* Ba2CuNiGe6 (Amm2): r²SCAN lowest zone-centre optic mode frequency (negative when imaginary) 80.25 cm-1
* LiMgPtBi (F-43m): r²SCAN volume per atom 18 Å³/atom
* Mg3Zn2S5 (C2/m): GW (G0W0 from r2SCAN) calculated min. direct gap 2.742 eV
* BeZnTe2 (Pmc21): PET-OMat-S+D3(BJ) (machine-learned potential) formation energy from the elements -0.3 eV/atom